DFT results

| formula | case | theory | remark | Al–O distance (attacked atom to leaving atom) [Å] | Al–O distance (attacked atom to the molecule's O) [Å] | distance between the O of the molecule and the transferred H [Å] | internuclear distance r from the migrating H to the leaving-group O [Å] |
|---|---|---|---|---|---|---|---|
| amorphous Al2O3 | reaction Al-O + H2O → Al-OH + H-O of one molecule with one Al-O bond, at one 1.72 Å bond picked for a low transition state, with the attacked Al bonded to 4 O, and the leaving O to 3 Al at angles of 127° and 148° to the bond, with the molecule beside it, before it reacts | r²SCAN+rVV10 | a learned potential made the glass; other bonds change too | 1.69 | 3.14 | 0.98 | 3.13 |